First-principles data

At the r2SCAN level, Nb5 W2 [#166] shows a B_0 of 210 GPa.
At the r2SCAN level, La2Mg2GeO7 [P-421m] shows a magnetization M of 0.00 μB per atom.